## single Cu adatom on Mo(110) covered by one pseudomorphic Ag layer
transition-state theory on r2SCAN+rVV10 results
remark: not checked against measurements; the clean slab's structure differs between functionals; the added element's arrangement is assumed; the prefactor is assumed, and may be tenfold off
rate per path of exchange with a surface atom (25 °C): 0.0081 s⁻¹
rate per path of exchange with a surface atom (100 °C): 6.5 s⁻¹
rate per path of exchange with a surface atom (250 °C): 13000 s⁻¹
rate per path of exchange with a surface atom (400 °C): 910000 s⁻¹